Relaxed structures from a DFT study of a vacancy of As next to interstitial H in AlAs (F-43m)

They can include metastable forms, forms that only their symmetry keeps from distorting, and reference structures, such as a clean host or a free molecule. Many lattices were held, and may come from another functional. Learned potentials proposed many of the starting structures, and made any amorphous part.

A supercell with the defect (108 Al, 107 As and 1 H atoms, charge -2), relaxed in r2SCAN:
216
Lattice="0 0 17.0359 0 17.0361 0 -17.0361 0 0" pbc="T T T"
Al -11.358 -0.001 0.002
Al -14.201 2.839 -0.001
Al -11.343 5.679 0.005
Al -14.198 8.517 0.012
Al -11.365 11.35 0.02
Al -5.68 11.354 0
Al -0.001 11.356 0.012
Al -14.204 14.189 0.019
Al -8.519 14.197 0.003
Al -2.839 14.211 0.006
As -15.616 1.416 1.424
As -9.932 1.422 1.413
As -4.248 1.432 1.394
As -12.774 4.26 1.419
As -7.086 4.271 1.394
As -1.419 4.265 1.418
As -15.622 7.099 1.428
As -9.939 7.109 1.42
As -4.253 7.099 1.418
As -12.791 9.936 1.446
As -7.102 9.938 1.426
As -1.419 9.932 1.428
As -15.619 12.764 1.445
As -9.942 12.777 1.429
As -4.259 12.778 1.42
As -12.777 15.612 1.428
As -7.096 15.622 1.413
As -1.409 15.614 1.421
Al -17.034 2.846 2.841
Al -11.361 2.834 2.837
Al -5.677 2.841 2.818
Al -14.198 5.677 2.85
Al -8.523 5.676 2.818
Al -5.671 8.52 2.842
Al -5.684 14.192 2.838
Al -8.522 17.031 2.837
Al -2.842 17.029 2.817
Al -2.831 5.687 2.851
Al -11.388 8.504 2.87
Al -0.013 8.504 2.87
Al -14.23 11.324 2.889
Al -8.532 11.347 2.852
Al -2.84 11.356 2.851
Al -11.372 14.182 2.855
Al -0.015 14.166 2.87
Al -14.206 17.022 2.851
As -7.099 1.419 4.245
As -1.413 1.39 4.232
As -9.94 4.259 4.248
As -4.268 4.25 4.247
As -7.127 7.105 4.233
As -4.259 15.614 4.248
As -12.779 1.411 4.259
As -15.617 4.26 4.262
As -12.829 7.104 4.308
As -1.428 7.09 4.292
As -15.648 9.906 4.317
As -9.962 9.934 4.275
As -4.256 9.936 4.264
As -1.413 12.726 4.308
As -12.794 12.76 4.276
As -7.107 12.774 4.26
As -15.62 15.593 4.273
As -9.945 15.609 4.261
Al -2.845 2.793 5.639
Al -5.721 5.674 5.642
Al -14.194 2.842 5.678
Al -8.527 2.831 5.671
Al -16.996 5.701 5.728
Al -11.367 5.676 5.674
Al -8.53 8.517 5.684
Al -2.811 8.559 5.731
Al -11.407 11.321 5.711
Al -5.675 11.359 5.679
Al -14.232 14.148 5.711
Al -8.535 14.181 5.686
Al -2.841 14.185 5.675
Al -11.372 17.019 5.686
Al -5.687 17.026 5.671
Al -0.001 17.023 5.683
Al -14.335 8.43 5.809
Al -0.088 11.221 5.807
As -1.403 4.176 7.02
As -4.337 7.117 7.024
As -15.612 1.409 7.092
As -9.943 1.41 7.095
As -4.268 1.405 7.09
As -12.773 4.259 7.093
As -7.112 4.251 7.09
As -9.951 7.1 7.103
As -12.837 9.9 7.127
As -7.108 9.942 7.093
As -15.654 12.718 7.126
As -9.963 12.758 7.102
As -4.259 12.781 7.095
As -12.795 15.591 7.102
As -7.108 15.61 7.096
As -1.418 15.603 7.103
As -15.815 7.131 7.307
As -1.381 9.742 7.308
Al -2.871 5.643 8.295
Al -17.017 2.838 8.522
Al -11.361 2.84 8.514
Al -5.657 2.86 8.508
Al -14.248 5.677 8.482
Al -8.522 5.683 8.517
Al -11.393 8.501 8.539
Al -5.679 8.537 8.524
Al -2.839 11.305 8.483
Al -8.528 11.353 8.521
Al -11.391 14.163 8.532
Al -5.677 14.193 8.515
Al -0.016 14.161 8.539
Al -14.2 17.026 8.521
Al -8.519 17.034 8.517
Al -2.835 17.031 8.516
Al -14.311 11.244 8.584
H -1.79 6.702 8.874
Al -0.572 7.955 9.462
As -12.759 1.4 9.934
As -7.087 1.432 9.928
As -1.414 1.418 9.93
As -15.576 4.216 9.936
As -9.941 4.263 9.938
As -4.208 4.309 9.892
As -12.816 7.089 9.948
As -7.1 7.104 9.931
As -9.948 9.933 9.937
As -4.305 9.983 9.939
As -12.826 12.729 9.937
As -1.429 12.739 9.949
As -7.119 12.797 9.934
As -15.621 15.606 9.937
As -9.948 15.608 9.931
As -4.256 15.614 9.939
As -15.75 9.805 9.979
Al -16.927 5.961 11.093
Al -2.557 8.638 11.089
Al -14.183 2.821 11.349
Al -2.779 2.909 11.337
Al -5.608 5.739 11.336
Al -17.033 0 11.355
Al -11.343 0 11.357
Al -5.655 0.022 11.351
Al -8.495 2.863 11.351
Al -11.376 5.688 11.351
Al -14.216 8.546 11.392
Al -8.518 8.522 11.355
Al -17.009 11.339 11.394
Al -11.361 11.361 11.364
Al -5.701 11.373 11.352
Al -14.193 14.194 11.364
Al -8.519 14.213 11.358
Al -2.83 14.178 11.352
As -1.322 4.409 12.625
As -4.106 7.198 12.622
As -4.225 1.465 12.748
As -7.052 4.294 12.747
As -15.615 1.421 12.777
As -9.919 1.432 12.769
As -12.775 4.255 12.781
As -15.567 7.101 12.835
As -9.939 7.098 12.775
As -7.099 9.94 12.779
As -12.756 9.95 12.797
As -1.418 9.988 12.836
As -15.604 12.799 12.798
As -9.932 12.786 12.779
As -4.266 12.78 12.784
As -12.769 15.623 12.779
As -7.087 15.636 12.769
As -1.42 15.616 12.776
Al -0.008 2.923 14.113
Al -2.795 5.723 14.092
Al -5.594 8.512 14.112
Al -14.198 0.004 14.2
Al -8.507 0.012 14.192
Al -2.829 0.026 14.18
Al -11.347 2.847 14.191
Al -5.653 2.865 14.177
Al -14.177 5.685 14.223
Al -8.492 5.689 14.179
Al -17.019 8.535 14.192
Al -11.349 8.521 14.206
Al -14.19 11.364 14.206
Al -8.515 11.357 14.201
Al -2.835 11.377 14.224
Al -17.033 14.206 14.207
Al -11.356 14.199 14.203
Al -5.672 14.208 14.193
As -12.769 1.424 15.616
As -7.082 1.437 15.6
As -1.4 1.462 15.575
As -15.616 4.259 15.616
As -9.92 4.27 15.606
As -4.218 4.3 15.561
As -12.755 7.103 15.64
As -7.055 7.118 15.573
As -1.412 7.106 15.604
As -15.608 9.947 15.632
As -9.933 9.942 15.631
As -4.26 9.939 15.617
As -12.773 12.782 15.633
As -7.095 12.786 15.617
As -1.416 12.8 15.64
As -15.613 15.623 15.63
As -9.93 15.624 15.615
As -4.248 15.635 15.607
Al -5.674 0.009 17.024
Al -0.005 0.021 17.023
Al -8.509 2.844 17.024
Al -2.829 2.864 17.003
Al -5.653 5.689 17.003
Al 0 5.688 17.029
Al -8.495 8.514 17.023
Al -2.83 8.518 17.029
